First-principles data

| compound | symmetry | case | functional | remark | result |
|---|---|---|---|---|---|
| NbSn2(100) | I4/mmm | 5.4 Å film | HSEsol | - | density of states within about 0.2 eV of the Fermi level 0.482 states/eV per atom |
| AgAl7 | R-3m | Al_i^0 center, 32-atom cell | DFT (PBEsol) | - | density of states within about 0.4 eV of the Fermi level 0.337 states/eV per atom |
| Mg6Ir2Ag(11-20) | P-3m1 | 6.8 Å film | HISS | doubtful: it includes the strain energy of another functional's geometry | surface energy 1.17 J/m2 |
| La6Pt4CuAuIn6 | P-62m | - | DFT (r2SCAN) | - | volume 24.1 Å³/atom |
| Ta2CrS5Se | Cm | nanosheet, 2 layers | DFT (LDA) | doubtful | work function 6.15 eV |
| LaCuHf2N4 | Cmcm | - | PET-OMAD-S (machine-learned potential) | - | bulk modulus 185 GPa |
| Mg2YAg(110) | F-43m | 12.4 Å film | rev-vdW-DF2 | - | density of states within about 0.2 eV of the Fermi level 0.799 states/eV per atom |
| YPdAl5 | P4/mmm | Ag_Pd center, 1 in 4 | DFT (r2SCAN) | - | substitution energy 2.46 eV |